At the vdW-DF-cx level, a (1 0 0)-oriented AuCuIn4 surface (I422, #97) (t_film = 13.6 Å) (remark: doubtful) shows a near-Fermi-level density of states (DOS, window half-width ≈ 0.2 eV) of 0.461 states/eV per atom.

At the PBEsol level, a (101) slab of Ni2S2Tl (slab thickness of about 7 Å) shows a near-Fermi-level density of states (DOS, window half-width ≈ 0.2 eV) of 0.928 states/eV per atom.

At the PBE level, rutile vanadium dioxide (P4_2/mnm, #136) shows a near-Fermi-level density of states (DOS, window half-width ≈ 0.2 eV) of 0.514 states/eV per atom, an electron spin polarization in an energy window around EF of 97.97 % and a largest atomic spin magnetic moment of 1.034 μB.

At the PBE level, GeLaSi (I-4m2, #119) shows a near-Fermi-level density of states (DOS, window half-width ≈ 0.2 eV) of 0.439 states/eV per atom, a Voigt–Reuss–Hill shear modulus of 25.00 GPa, a Hill-averaged Young's modulus of 66.85 GPa, a second-order elastic constant C11 of 95.87 GPa, a second-order elastic constant C12 of 51.25 GPa and a second-order elastic constant C13 of 55.13 GPa.

At the AM05 level, a (10-10)-oriented MoN2Ti surface (P-3m1, #164) (t_film = 9.8 Å) shows a near-Fermi-level density of states (DOS, window half-width ≈ 0.2 eV) of 0.446 states/eV per atom.

According to WC, NaCl-type lanthanum arsenide (remark: doubtful) has a near-Fermi-level density of states (DOS, window half-width ≈ 0.2 eV) of 0.113 states/eV per atom.

According to PBEsol, a (10-10)-oriented hexagonal iron germanide surface (t_film = 7.1 Å) has a near-Fermi-level density of states (DOS, window half-width ≈ 0.2 eV) of 0.852 states/eV per atom, an electron spin polarization in an energy window around EF of -15.86 % and a largest atomic spin magnetic moment of 2.087 μB.

According to PBEsol, the (11-20) surface of Ti4SiPd (P-6m2) (9.0 Å film) has a near-Fermi-level density of states (DOS, window half-width ≈ 0.2 eV) of 1.531 states/eV per atom.

At the PBEsol level, a (1 1 1)-oriented bcc iron surface (Im-3m, #229) (t_film = 5.6 Å) (remark: doubtful) shows a near-Fermi-level density of states (DOS, window half-width ≈ 0.2 eV) of 1.318 states/eV per atom and an electron spin polarization in an energy window around EF of -29.43 %.

According to WC, a (0 0 1)-oriented rock-salt cadmium(II) oxide surface (t_film = 18.8 Å) has a near-Fermi-level density of states (DOS, window half-width ≈ 0.2 eV) of 0.219 states/eV per atom.

According to PBEsol, a (11-20) film of TiCu (about 8 Å thick, with W for the outermost Ti) has a near-Fermi-level density of states (DOS, window half-width ≈ 0.2 eV) of 1.002 states/eV per atom.

According to PBEsol, L12-ordered Fe3Pd has a near-Fermi-level density of states (DOS, window half-width ≈ 0.2 eV) of 1.071 states/eV per atom, a mean Fermi speed of 2.920 10⁵ m/s, an electron spin polarization in an energy window around EF of -70.92 % and a largest atomic spin magnetic moment of 2.664 μB.